{"compound": "ScHf3Al8", "space_group": "P3m1", "method": "r2SCAN", "nearest neighbours (Al–Al) [Å]": 2.56, "nearest neighbours (Hf–Al) [Å]": 3.07, "nearest neighbours (Sc–Al) [Å]": 3.08}
{"compound": "Hf2PdZn3", "space_group": "Fmmm", "method": "r2SCAN", "formation energy [eV/atom]": -0.38}
{"compound": "C8H20I4N2Pb", "space_group": "No. 14", "method": "r²SCAN+rVV10", "electron mass (along b) [m_e]": 0.25, "electron mass (along c) [m_e]": 0.25}
{"compound": "In2 O2 Y5", "space_group": "No. 74", "method": "r2SCAN", "states at the Fermi level [per eV per atom]": 0.44}